Simulation summary

At the r2SCAN meta-GGA level, ZnBa3O4 (Amm2) shows a mean atomic volume of 21.9 Å3/atom. At the GW (G0W0 from r2SCAN) level, Ga3VO7 (R3m) shows a computed Eg of 5.66 eV. According to DFT (PBEsol), Ga2AlTi6N3 (C2/c) has a formation energy from the elements of -1.27 eV per atom. According to r2SCAN-L, WTi (P42/mmc) (remark: doubtful: it includes the strain energy of another functional's geometry) has a formation energy from the elements of -0.02 eV per atom. At the vdW-DF-cx level, Ti4MoIr3 (I4/mmm) shows a mean atomic volume of 14.8 Å3/atom. According to DFT (PBEsol), SnZnSSe (P63mc) has an effective mass of electrons of 0.70 m0. At the r2SCAN meta-GGA level, Li14P2N6O3 (P-3) (+2.4% (0001) biaxial strain, out-of-plane dimension fixed) shows an effective mass of electrons of 0.63 m0. According to r2SCAN meta-GGA, γ-In4Cu9 (at 10 GPa) has a mean atomic volume of 13.5 Å3/atom. According to r2SCAN meta-GGA, BClBrI (P21/m) (ε_biax = -0.5% in the (010) plane) has a computed direct gap Eg,dir of 3.974 eV. According to optB86b-vdW, VPt3S3Se5 (P3m1) (remark: doubtful: it includes the strain energy of another functional's geometry) has a formation energy from the elements of -0.46 eV per atom. At the LAK level, InSc2SbO6 (R3) shows an effective mass of electrons of 1.76 m0. At the MS-B86bl level, NiMn2Cr (Fm-3m) (remark: doubtful) shows a formation energy from the elements of -0.10 eV per atom. According to PET-MAD-S 1.6 (machine-learned potential), BiInK2I6 (R3) has a formation energy from the elements of -1.14 eV per atom. At the DFT-LDA level, Al2InN2Sb (P3m1) shows an electronic DOS in a window of about ±0.2 eV centered on the Fermi energy of 0.239 states/eV per atom. According to PET-OMat-S (machine-learned potential), Sn2BaRb2Se4 (C2/m) has a lowest zone-center optical phonon frequency (negative if imaginary) of 25.79 1/cm. At the DFT (PBEsol) level, PdCrP (P-62m) (FM configuration) shows an electronic DOS in a window of about ±0.2 eV centered on the Fermi energy of 0.398 states/eV per atom, a degree of spin polarisation around EF of 55.44 % and a maximum local spin moment of 2.801 Bohr magnetons. At the r2SCAN meta-GGA level, La4PtO8 (Cmmm) (at 6 GPa) shows a computed Eg of 2.11 eV. At the DFT-LDA level, HgSnPb3S5 (R3m) shows a mean atomic volume of 23.7 Å3/atom. At the DFT (PBEsol) level, Zn2Pb2SSe3 (Cm) shows a formation energy from the elements of -0.46 eV per atom. At the r2SCAN meta-GGA level, B2 RuV (Pm-3m) shows a compression modulus of 273 GPa. According to DFT (PBEsol), TlLiKAs (R3m) has a lowest zone-center optical phonon frequency (negative if imaginary) of 75.49 1/cm. According to PBEsol+SOC, antifluorite Rb2O (Fm-3m) has a computed direct gap Eg,dir of 2.071 eV. According to DFT (PBEsol), Ca2Si3O8 (C2/m) (ε_biax = +1% in the (001) plane) has a 50th-percentile optical transition energy of 11.67 eV, an energy difference ΔE with respect to the unstrained lattice of 1.305 meV atom⁻¹ and a mean in-plane normal stress in the tension-positive convention of 2.276 GPa. According to MACE-MPA-0 (machine-learned potential), InSnBi (Pnma) (+1.5% biaxial strain in the (010) plane, other dimensions held) has an energy difference ΔE with respect to the unstrained lattice of 3.217 meV atom⁻¹ and a mean in-plane normal stress in the tension-positive convention of 1.099 GPa.